| Formula | System | Method | Remark | Result |
|---|---|---|---|---|
| Gd-substituted m-phase HfO2 (P21/c) with a Gd cation fraction of 12.5% and a compensating O-vacancy fraction of 3.12% | stress-free, one quasi-random Hf28Gd4O62 cell | HSE06 on r²SCAN+rVV10 geometries | not checked against measurements; 4f levels left out | computed band-gap energy (counting any defect levels) 5.32 eV |
| polar o-Hf0.5Zr0.5O2 with 3.12% of the cations replaced by Mg and 1.56% of the O sites left vacant as compensation | (001) film at -1% biaxial strain, one quasi-random Zr16Hf15MgO63 cell, uniform polarization reversal with oxygen crossing the cation planes, through Pbcm | HSE06 on r²SCAN+rVV10 geometries | - | computed band-gap energy (at the transition state) 5.05 eV |
| polar orthorhombic (space group No. 29) ZrO2 co-substituted with Y (3.12% of cation sites) and Ga (3.12% of cation sites) plus compensating O-site vacancies (1.56% of O sites) | stress-free, one quasi-random Zr30YGaO63 cell | r²SCAN+rVV10 | not checked against measurements | computed band-gap energy (counting any defect levels) 3.98 eV |
| w-ZnO:Be with Be at 25% of cation sites | stress-free, one quasi-random Zn36Be12O48 cell, uniform polarization reversal through the layered hexagonal structure | HSE06 on r²SCAN+rVV10 geometries | - | computed band-gap energy (at the transition state) 3.37 eV |
| 4-layer WS2 with AbA CaC AcA CbC stacking | sites lettered from the bottom, anions in capitals | rev-vdW-DF2 | not checked against measurements | computed band-gap energy 1.12 eV |
| germanium-doped rocksalt GaN, dopant site fraction 18.8%, compensating cation-vacancy site fraction 6.25% | stress-free, one quasi-random Ga36Ge9N48 cell | HSE06 on r²SCAN+rVV10 geometries | this method missed its lab check | computed band-gap energy (counting any defect levels) 2.16 eV |
| t-ZrO2:Al (P42/nmc) with 6.25% Al on the cation sublattice and 1.56% charge-compensating V_O on the O sublattice | clamped to the polar phase's (111) plane at -3% biaxial strain, in its own lowest orientation, one quasi-random Zr30Al2O63 cell | DFT (PBEsol) | not checked against measurements | computed band-gap energy (counting any defect levels) 3.83 eV |
| layered hexagonal Al0.67Sc0.33N doped with 8.33 cat% Ga, held flat | clamped to the wurtzite phase's (0001) plane at -2% biaxial strain, one quasi-random Al28Sc16Ga4N48 cell | DFT (r2SCAN) | the same calculation in HSE06 missed its lab check | computed band-gap energy (counting any defect levels) 2.03 eV |
| polar orthorhombic (Pca21) HfO2 with Ti on 6.25% of the cation sites | (111) film at -1% biaxial strain, one quasi-random Hf30Ti2O64 cell | DFT (r2SCAN) | not checked against measurements | computed band-gap energy (counting any defect levels) 3.40 eV |
| polar o-ZrO2 with 6.25% of the cations replaced by Sc and 1.56% of the O sites left vacant as compensation | (111) film at +2% biaxial strain, one quasi-random Zr30Sc2O63 cell | HSE06 on r²SCAN+rVV10 geometries | not checked against measurements | computed band-gap energy (counting any defect levels) 5.00 eV |
| Gd-substituted m-phase ZrO2 (P21/c) with a Gd cation fraction of 6.25% and a compensating O-vacancy fraction of 1.56% | clamped to the polar phase's (001) plane at -3% biaxial strain, in its own lowest orientation, one quasi-random Zr30Gd2O63 cell | r²SCAN+rVV10 | not checked against measurements; the monoclinic phase is strongly distorted; 4f levels left out | computed band-gap energy (counting any defect levels) 4.11 eV |
| (Zn, Ta) co-doped layered hexagonal AlN with 25% Zn and 12.5% Ta on the cation sites, layers held flat | stress-free, one quasi-random Al30Zn12Ta6N48 cell | HSE06 on r²SCAN+rVV10 geometries | this method missed its lab check | computed band-gap energy (counting any defect levels) 1.86 eV |
| wurtzite AlN with Li on 12.5% of the cation sites and Si on 25% of the cation sites | stress-free, one quasi-random Al30Si12Li6N48 cell | hybrid DFT (HSE06) | this method missed its lab check | computed band-gap energy (counting any defect levels) 3.75 eV |
| Ti-doped monoclinic ZrO2 (P21/c) with 6.25% of cation sites substituted | clamped to the polar phase's (111) plane at -1% biaxial strain, in its own lowest orientation, one quasi-random Zr30Ti2O64 cell | DFT (LDA) | not checked against measurements; the monoclinic phase is strongly distorted | computed band-gap energy (counting any defect levels) 3.34 eV |
| Dy-substituted m-phase HfO2 (P21/c) with a Dy cation fraction of 12.5% and a compensating O-vacancy fraction of 3.12% | stress-free, one quasi-random Hf28Dy4O62 cell | r²SCAN+rVV10 | not checked against measurements; 4f levels left out | computed band-gap energy (counting any defect levels) 4.19 eV |
| anatase-phase TiO2 with 2 La substituted for Ti and 1 O atom removed in a cell of 12 formula units | lowest arrangement found, stress-free, space group P1 | DD-PBE0 on r²SCAN+rVV10 geometries | not checked against measurements; the anatase cell is partly reconstructed | computed band-gap energy 4.64 eV |
| w-AlN:In with In at 16.7% of cation sites | stress-free, one quasi-random Al40In8N48 cell, lowest unconstrained path found for polarization reversal in 48 formula units | HSE06 on r²SCAN+rVV10 geometries | - | computed band-gap energy (at the transition state) 3.91 eV |
| (11-20) 180° domain wall in wurtzite SiC | the armchair inversion boundary, at -2% biaxial strain across the polar axis | HSE06 on r²SCAN+rVV10 geometries | not checked against measurements; small changes of the gap are unreliable | computed band-gap energy (of a single domain, on the supercell's k-mesh) 2.90 eV; computed band-gap energy (with the walls, on the supercell's k-mesh) 3.08 eV; ΔEv (relative to single domain) -0.04 eV; CBM shift with respect to the single domain 0.14 eV |
| layered hexagonal Al0.75Sc0.25N doped with 16.7 cat% Y, held flat | clamped to the wurtzite phase's (0001) plane at 0% biaxial strain, one quasi-random Al28Sc12Y8N48 cell | HSE06 on r²SCAN+rVV10 geometries | this method missed its lab check | computed band-gap energy (counting any defect levels) 2.36 eV |
| (La,Ce):HfO2, tetragonal P42/nmc, 6.25% La plus 3.12% Ce cation-site substitution with compensating vacancies on 1.56% of O sites | stress-free, one quasi-random Hf29La2CeO63 cell | DFT (PBEsol) | not checked against measurements; the tetragonal cell is distorted, and is tetragonal only on average | computed band-gap energy (counting any defect levels) 1.65 eV |
| (21-30) 180° domain wall in wurtzite AlN | an IDB* with a kink every 2½ cells, whose step moves those kinks, at -1% biaxial strain across the polar axis | HSE06 on r²SCAN+rVV10 geometries | not checked against measurements; small changes of the gap are unreliable | computed band-gap energy (of a single domain, on the supercell's k-mesh) 5.85 eV; computed band-gap energy (with the walls, on the supercell's k-mesh) 5.72 eV; ΔEv (relative to single domain) 0.11 eV; CBM shift with respect to the single domain -0.02 eV |
| La:Hf0.5Zr0.5O2 in the antipolar Pbca phase, 6.25 cation% La, with compensating V_O on 1.56% of O sites | clamped to the polar phase's (001) plane at +2% biaxial strain, in its own lowest orientation, one quasi-random Hf15Zr15La2O63 cell | HSE06 on r²SCAN+rVV10 geometries | not checked against measurements | computed band-gap energy (counting any defect levels) 5.21 eV |
| layered hexagonal (held flat) AlN with Zn on 8.33% of the cation sites and Si on 8.33% of the cation sites | stress-free, one quasi-random Al40Zn4Si4N48 cell | DFT (r2SCAN) | the same calculation in HSE06 missed its lab check | computed band-gap energy (counting any defect levels) 3.65 eV |
| periodic (111) heterostructure of alternating SrTiO3 and SrZrO3 perovskite layers | 2 and 2 cation planes in turn, stress-free, space group Pc | DFT (LDA) | not checked against measurements | computed band-gap energy 2.64 eV |